We ran PBEsol on FeCu₂Ga in P4/mmm, tetragonal (on the lattice of FeNi2Ga) and found that its magnetization M is 0.38 Bohr magnetons per atom.
We ran HSE06 on CoRu₅Sn₆ in C2/m, monoclinic (+2.4% biaxial strain in the (001) plane, other dimensions held) (remark: doubtful: the cell isn't fully relaxed) and found that its magnetization M is 0.45 Bohr magnetons per atom.
When YbFeIn₅ in P4/mmm, tetragonal is calculated with v2-sregTM (remark: not the ground state; 4f moments left out), the magnetization M is 0.27 Bohr magnetons per atom.
We ran PBEsol on Y2Co5P2 in P4/mmm and found that its magnetization M is 0.06 Bohr magnetons per atom.
We ran LDA on Nb₂Co₄Si₃ in P3̄m1, trigonal (on the lattice of Nb2Co4Al3) (remark: doubtful: this method may have relaxed the cell to another structure than the given one) and found that its magnetization M is 0.11 Bohr magnetons per atom.
When Re₇Fe in Fm3̄m, cubic (on the lattice of Mn7Fe) is calculated with MS-PBEl, the magnetization M is 0.00 Bohr magnetons per atom.
We ran AM05 on CeGa in Cmcm, orthorhombic and found that its magnetization M is 0.43 Bohr magnetons per atom.
When CoPt₂ in Immm, orthorhombic (spins up-up-down-down) is calculated with PBEsol, the magnetization M is 0.00 Bohr magnetons per atom.
When Mn2NbB4 in Immm is calculated with PBEsol+SOC, the magnetization M is 0.54 Bohr magnetons per atom.
We ran HISS on MnFeAu₄Ga₂ in P4/mmm, tetragonal (on the lattice of MnFePt4Ga2) and found that its magnetization M is 1.00 Bohr magnetons per atom.
When Mn₂Fe₄CoNi₅ in Pmm2, orthorhombic (+0.5% uniaxial strain along [010]) is calculated with HSE06, the magnetization M is 2.01 Bohr magnetons per atom.
When Co₃Ni in P6₃/mmc, hexagonal is calculated with PBEsol+SOC, the magnetization M is 1.36 Bohr magnetons per atom.
When Fe4CoGa2 in R-3m is calculated with PBEsol, the magnetization M is 1.23 Bohr magnetons per atom.
We ran TASK on vanadium monoxide in P6̄2m, hexagonal (on the lattice of TiO) (remark: doubtful) and found that its magnetization M is 0.32 Bohr magnetons per atom.
When TiFe₄Zn in F4̄3m, cubic (+1.6% biaxial strain in the (110) plane) is calculated with mBEEF (remark: doubtful), the magnetization M is 1.09 Bohr magnetons per atom.
When VAu₃ in Pm3̄m, cubic is calculated with PBEsol, the magnetization M is 0.85 Bohr magnetons per atom.
We ran LDA+SOC on 1T-vanadium ditelluride in P3̄m1, trigonal (+3% biaxial strain in the (0001) plane) and found that its magnetization M is 0.27 Bohr magnetons per atom.
We ran r2SCAN+rVV10 on C₁₀H₂₄N₂NiO₆ in C2, monoclinic and found that its magnetization M is 0.05 Bohr magnetons per atom.
We ran LDA on Rb₂VCl₂Br₄ in I4/mmm, tetragonal (spins parallel) and found that its magnetization M is 0.11 Bohr magnetons per atom.
When chromium titanium aluminum carbide in P6₃/mmc, hexagonal (+1% uniaxial strain along [0001]) is calculated with r2SCAN, the magnetization M is 0.46 Bohr magnetons per atom.
When CoPt₂Cu₂ in P3̄m1, trigonal is calculated with PBEsol, the magnetization M is 0.43 Bohr magnetons per atom.
We ran HSE06 on TiMnO₄ in P2₁/c, monoclinic and found that its magnetization M is 0.00 Bohr magnetons per atom.
When Co2Al3 in I4/mmm is calculated with BLYP, the magnetization M is 0.20 Bohr magnetons per atom.
When Ba₅V₅O₁₄ in P3̄m1, trigonal is calculated with HSE06, the magnetization M is 0.29 Bohr magnetons per atom.
We ran PBEsol on Co2Ir3NiAl6 in Pm and found that its magnetization M is 0.02 Bohr magnetons per atom.
We ran PBEsol on Na2MnSiSe4 in P-4 (+1% biaxial strain in the (100) plane) and found that its magnetization M is 0.00 Bohr magnetons per atom.
When NbCo2Ge in Fm-3m is calculated with PBEsol, the magnetization M is 0.40 Bohr magnetons per atom.
When Pb₂MnO₃ in P3̄m1, trigonal is calculated with PBEsol+SOC, the magnetization M is 0.67 Bohr magnetons per atom.
When Ni₂Cu₃Ag₃Al₂ in Pm, monoclinic is calculated with PBEsol+SOC, the magnetization M is 0.04 Bohr magnetons per atom.
We ran PBEsol on W2Ru7Co in P3m1 (+6.75% shear strain between [1-100] and [0001]) and found that its magnetization M is 0.04 Bohr magnetons per atom.
We ran HSE06 on Co₄Pt₃Mn₂ in C2/m, monoclinic and found that its magnetization M is 1.86 Bohr magnetons per atom.
When Mg₂Fe₃Ge in R3̄m, rhombohedral is calculated with r2SCAN, the magnetization M is 1.08 Bohr magnetons per atom.